Calculated properties

Crystal & Space group & Case & Functional & Remark & Electron effective mass m* [mₑ] \\
\hline
triclinic Br5Cs2Li2Na & P1 & -3% uniaxial strain parallel to [100] & PBEsol & - & 0.36 \\
tetragonal NiP2RuTi2 & I-42d & - & vdW-DF3-opt1 & - & 1.16 \\
rhombohedral Be2Mg3Se2Te3 & R3m & (0001) plane strained biaxially by -2% & PBEsol & - & 0.21 \\
BiGeSbSe4 & - & two-dimensional crystal & GLLB-SC & - & 0.14 \\
Ba2BiPO2Te3 & Cm & - & PBEsol & - & 0.24 \\
W2Mo2SSe7 & P3m1 & +1.5% biaxial strain in the (0001) plane, other dimensions held & r2SCAN+rVV10 & - & 0.63 \\
monoclinic Cd3Mg2O6Zn & P2/m & -1.5% uniaxial strain parallel to [010] & PBEsol & doubtful: the gap is so narrow that the bands may be inverted & 0.18 \\
shcherbinaite (O5V2) & - & applied [001]–[010] shear of +3% & MS-PBEl & - & 2.81 \\
monoclinic AgAlS4Ti & C2 & - & r2SCAN & - & 0.89 \\
tetragonal N2NbO4Sr2Ta & P4cc & - & GLLB-SC & - & 0.72 \\
cubic AlN & F-43m & applied [110]–[001] shear of +3% & r2SCAN & doubtful & 0.37 \\
α-CF4 & C2/c & pressure: 1 GPa & LDA & - & 1.79 \\
tetragonal ordered CdSe0.2Te0.8 & I-4m2 & - & LDA & - & 0.04 \\
Cs2SiH6 & Fm-3m & -1% uniaxial strain along [001] & LDA & - & 0.41 \\
hexagonal Se2W & P-6m2 & (0001) plane strained biaxially by -1.5% & r2SCAN+D3(BJ) & - & 0.48 \\
monoclinic Al2GaN4Y & C2/m & constrained to the InGaAl2N4 lattice & HSE06 & - & 0.43 \\
Zn3STe2 & P3m1 & - & r2SCAN & - & 0.17 \\
cubic K3O4Sb & P-43n & (001) biaxial strain, ε∥ = -4.5%, ε⊥ = 0 & SCAN & - & 0.49 \\
orthorhombic O4SiTi & Cmmm & - & SCAN & - & 0.91 \\
trigonal Hf2S4Se2Sn & P3m1 & - & LDA & doubtful: the gap is so narrow that the bands may be inverted & 0.42 \\
orthorhombic Br3CdIn & Pnma & - & r2SCAN+rVV10 & - & 0.70 \\
rhombohedral ordered AlP0.2Sb0.8 & R3m & - & OFR2 & - & 0.16 \\
trigonal AgIrS2 & P-3m1 & - & r2SCAN & - & 0.28 \\
trigonal GeInS3 & P-31m & - & rev-vdW-DF2 & - & 0.17 \\
trigonal Be4Mg2Se3Te3 & P3m1 & - & SG4 & - & 0.36 \\
monoclinic AgSe2Y & C2/m & (100) plane strained biaxially by +3% & SCAN+rVV10 & - & 0.24 \\
monoclinic C12H12S4 & P21/c & pressure: 3 GPa & LDA & - & 5.60 \\
orthorhombic CCl2F3I & Cmce & - & HSE06+D3(BJ) & doubtful & 3.31 \\
triclinic As2Ge2Mg2PSb & P1 & - & PBEsol & - & 0.08 \\
monoclinic Ba2S2Se2Sn & P21/m & - & PBEsol & doubtful & 0.33 \\
triclinic C12H14N4O6Zn & P-1 & pressure: 1 GPa & rVV10 & - & 1.76 \\
orthorhombic BaHf2O6Sn & Pmm2 & - & mBJ & - & 0.89 \\